First-principles data

Compound & Symmetry & Theory & Formation energy [eV per atom] \\
\hline
MnNi$_{2}$Al$_{5}$ & I4/mmm & MACE-MPA-0 (machine-learned potential) & -0.4 \\
Sc$_{4}$Pt$_{3}$Zn & P4/mmm & MACE-MPA-0 (machine-learned potential) & -1.0 \\